| compound | symmetry | system | method | result |
|---|---|---|---|---|
| RuAl$_2$ | I4/mmm | hole-type charge carriers | HSE06 with spin–orbit coupling | thermopower S with 1e+18 carriers/cm³ at 900 K 198 uV/K; thermopower S with 1e+19 carriers/cm³ at 900 K 260 uV/K; thermopower S with 1e+20 carriers/cm³ at 900 K 216 uV/K; thermopower S with 1e+21 carriers/cm³ at 900 K 105 uV/K |
| C$_2$H$_4$CuN$_8$O$_2$ | P$\bar{1}$ | - | r2SCAN+rVV10 and HSE06 | ion-clamped dielectric constant 2.91; ionic dielectric constant 1.62; n 1.71; optical birefringence 0.327; electronic zero-frequency reflectivity R(0) 0.068; electronic polarisability 14.8 Å³ per formula unit |